MgZn3 (Pm-3m) / GGA-PBEsol / bulk modulus B 69 GPa
F24 Ge4 Hg9 Sc2 (P-1, No. 2) / r2SCAN+D4 / ρ_calc 7.24 g cm⁻³ / energy above the convex hull of competing phases 6 meV per atom / electronic density of states at the Fermi level N(E_F) 0.05 per eV per atom
YZrAl6 (P4/mmm) / r²SCAN / net spin moment 0.0 μB per atom
Er3 Li8 Na3 O10 (C2/c, No. 15), (201) facet / r²SCAN / surface energy σ 0.8 J m-2